Computed values

amorphous SiO2 surface with an OH density of 4.1 nm⁻², reaction O-[C3H9Si]* + Mn(iPr-amd)2 → O-Mn(iPr-amd)* + [C3H9Si]iPr-amd (Mn(iPr-amd)2 = bis(N,N'-diisopropylacetamidinato)manganese) at a full inhibitor layer of (dimethylamino)trimethylsilane (bound by SiMe3(NMe2) + H* → SiC3H9* + C2H7N; 2.8 per nm²), supercell area of 1.45 nm² by rev-vdW-DF2//r2SCAN+rVV10 (remark: not checked against measurements; a higher saddle may lie on the way; an unconfirmed saddle; one patch of a glass that a learned potential made; the slab has a lower form) -> apparent activation energy relative to the separated reactants 2.87 eV, energy barrier with respect to the adsorbed state 3.63 eV
amorphous HfO2 surface with an OH density of 6.7 nm⁻², reaction O-H* + Hf(NMe2)4 → O-Hf(NMe2)3* + HNMe2 (Hf(NMe2)4 = tetrakis(dimethylamido)hafnium) at a full inhibitor layer of 1-octanethiol (bound by OctSH + OH* → C8H17S* + H2O; 4.2 per nm²), 1.19 nm² supercell, gas pressure 10 Pa by transition-state theory on ωB97M-V//r2SCAN+rVV10 (remark: not checked against measurements; from a constrained structure, not a true saddle; one patch of a glass that a learned potential made; with estimated vibrations) -> log10 of the forward rate constant from the adsorbed state (s⁻¹) at 250 °C -37.7
TiN (100), bare, reaction [C3H3N2]* + Ru(tmm)(CO)3 → [C3H3N2]Ru(tmm)(CO)2* + CO (Ru(tmm)(CO)3 = tricarbonyl(trimethylenemethane)ruthenium) at a full inhibitor layer of imidazole (bound by imidazole → C3H3N2* + ½ H2; 3.9 per nm²), less one molecule per cell,, 1.78 nm² supercell, gas pressure 10 Pa by transition-state theory on rev-vdW-DF2//r2SCAN+rVV10 (remark: not checked against measurements; an unconfirmed saddle; with estimated vibrations) -> Arrhenius activation energy referenced to the adsorbed state at 250 °C 1.31 eV, log10 of the forward rate constant from the adsorbed state (s⁻¹) at 250 °C 0.4, log10(k_rev/s⁻¹) at 250 °C 8.4, log10 of the reaction probability per impingement at T = 250 °C -8.8
bare W(110) surface, reaction [C4H9S]* + MoOCl4 → Cl* + [C4H9S]MoOCl3* at a full inhibitor layer of butanethiol (bound by BuSH → C4H9S* + ½ H2; 6.1 per nm²), supercell area of 1.48 nm² by optB88-vdW//r2SCAN+rVV10 (remark: not checked against measurements) -> final-state energy with products adsorbed, relative to reactants at infinite separation -0.09 eV, ΔE, separated reactants → separated products 2.17 eV
Ru(0001) with O adatoms occupying 25% of the hcp hollow sites in a (2×2) array, reaction HfCl4 → HfCl3* + Cl* at a full inhibitor layer of (dimethylamino)trimethylsilane (bound by SiMe3(NMe2) → SiC3H9* + C2H6N*; 1.1 per nm²), 1.76 nm² supercell, gas pressure 10 Pa by transition-state theory on r2SCAN+rVV10 (remark: not checked against measurements; the product can fall back, so it assumes a further step that takes 1 s; with estimated vibrations) -> log10 of the net rate per site in s⁻¹ at 150 °C, ignoring competing reactions -3.0, log10 of the net rate per site in s⁻¹ at 250 °C, ignoring competing reactions -2.3, log10 of the net rate per site in s⁻¹ at 350 °C, ignoring competing reactions -1.9